First-principles data

r2SCAN run on Cu1 F6 Ta1 in I4/m, no. 87 finished: calculated band-gap energy = 1.33 eV
r2SCAN run on Al1 Si1 Ta6 in Pm-3, no. 200 finished: elastic constant C11 = 340 GPa, elastic constant C12 = 122 GPa, elastic constant C44 = 43.8 GPa
r2SCAN+rVV10 run on Sn1 Te4 Y2 in C2/m, no. 12 finished: calculated band-gap energy = 0.62 eV
r2SCAN run on B1 Si1 W4 in P4/mcc, no. 124 finished: interband contribution to ε_2 at 0.5 eV = 106, interband contribution to ε_2 at 0.75 eV = 47, interband contribution to ε_2 at 1 eV = 28, interband contribution to ε_2 at 1.25 eV = 23, interband contribution to ε_2 at 1.5 eV = 23, interband contribution to ε_2 at 2 eV = 23
r2SCAN run on Ba8 Mg1 Zn2 in C2/m, no. 12 finished: relative change in magnetic moment per unit volumetric strain, (dM/M)/(dV/V) = 2.01, modulus of hydrostatic compression = 11.1 GPa
r2SCAN+rVV10 run on C4H7N3O5S in Cc, no. 9 finished: density-of-states mass of conduction electrons = 12 m_0, 300 K effective density of conduction-band states N_C = 1.1e+21 cm^-3, CB1–CB2 separation = 0.00 eV, m_h = 13 m_0, hole DOS mass m_dh = 12 m_0, N_v at 300 K = 1.1e+21 cm^-3
r2SCAN shifted to the HSE06 gap run on Bi1 F6 Gd1 in Amm2, no. 38 finished: refractive index extrapolated to infinite wavelength = 1.73, high-frequency dielectric constant ε_∞ = 3.01, refractive index at a wavelength of 589 nm = 1.75, long-wavelength birefringence = 0.042, birefringence value (Δn) at λ = 589 nm = 0.042, Abbe coefficient = 55
r2SCAN run on Fe2 Nb1 Ti1 in P4/mmm, no. 123 finished: V_zz(Ti) = 0.36 ×10²¹ V/m², η_Q(Ti) = 0.00, magnitude of the Ti quadrupole coupling constant = 2.18 MHz, position of the highest-frequency peak in the titanium NQR spectrum = 0.467 MHz, V_zz(Nb) = -0.59 ×10²¹ V/m², η_Q(Nb) = 0.00
r2SCAN run on Rh6Zn5In in Immm finished: V_zz(In) = -0.56 ×10²¹ V/m², η_Q(In) = 0.66, magnitude of the In quadrupole coupling constant = 10.4 MHz, position of the highest-frequency peak in the indium NQR spectrum = 1.67 MHz
r2SCAN run on In3 Sc3 Zn2 in P-62m, no. 189 finished: average volume per atom = 20.5 Å^3/atom
r2SCAN+rVV10 run on C13H11ClN2O2 in P-1, no. 2 finished: electron mass 19° off the a-axis = 5.1 m_0, electron effective mass along an axis tilted 5 degrees from [1−10] = 24 m_0
r2SCAN run on Ga1 Ir1 Ni2 in P4/mmm, no. 123 finished: average QTAIM charge of Ni = 0.06 e, average QTAIM charge of Ir = -0.80 e, average QTAIM charge of Ga = 0.68 e
r2SCAN run on Ag3 Ti2 in P4/nmm, no. 129 finished: magnetization M = 0.00 μ_B/atom
r2SCAN run on Ge1 Ti1 Tm1 in P4/nmm, no. 129 finished: ratio of absorption cross-section to particle volume for a small sphere suspended in water at wavelengths of 400 to 700 nm = 13 μm²/μm³, ratio of absorption cross-section to particle volume for a small sphere suspended in water at wavelengths of 700 to 1350 nm = 5.6 μm²/μm³
HSE06 run on Eu1 Fe1 H8 Mg2 in P-3m1, no. 164 finished: calculated band-gap energy = 1.63 eV
r2SCAN+rVV10 run on Au2 O7 Te2 in Pba2, no. 32 finished: CBM effective mass = 0.86 m_0
HSE06 run on Br4 Cs2 Fe1 in P-1, no. 2 finished: calculated E_g^dir = 3.59 eV
r2SCAN run on ternary skutterudite Ge3Ir2S3 in R-3 finished: hole effective mass in the ab plane = 0.23 m_0, c-axis hole effective mass = 0.22 m_0
r2SCAN run on Al1 Na1 O1 Se1 in Pmc21, no. 26 finished: CBM effective mass = 0.31 m_0
r2SCAN run on Au2 Cu9 Pt1 in P4/mmm, no. 123 finished: DOS(E_F) = 0.22 per eV per atom
r2SCAN run on Rh7 Y1 in Fm-3m, no. 225 finished: plasma frequency = 6.67 eV, Fermi velocity v_F (rms) = 5.28 ×10⁵ m/s, ρ_0 × λ = 6.21 ×10⁻¹⁶ Ω m²
r2SCAN run on Sn4 Ti3 Zr2 in P21/c, no. 14 (remark: metallic, and in good metals electrons carry most of the heat) finished: Pugh's ratio B/G = 1.81, longitudinal sound velocity = 5.24 km s⁻¹, shear wave velocity = 2.95 km s⁻¹, v_m = 3.29 km s⁻¹, T_Debye = 357 K, κ_min = 0.82 W m-1 K-1
HSE06 run on I4 Li1 Mn1 Tl1 in I-4, no. 82 finished: calculated E_g^dir = 3.81 eV, calculated electronic band gap E_g with SOC included = 3.30 eV
r2SCAN run on Fe2 In1 Sc2 in C2/m, no. 12 finished: calculated band-gap energy = 0.00 eV